compound & symmetry & system & method & remark & calculated maximum gap around the Fermi energy [eV] & calculated E$_{LUMO}$ − E$_{HOMO}$ [eV] \\
\hline
orthorhombic SrBi$_{2}$S$_{4}$ & Cmcm & O on the S site (next to 4 Bi), on 1 of 16 sublattice sites & r²SCAN+D3(BJ)-ATM & doubtful: the cell's symmetry or starting geometry may have kept it from a lower structure & 1.160 & 1.160 \\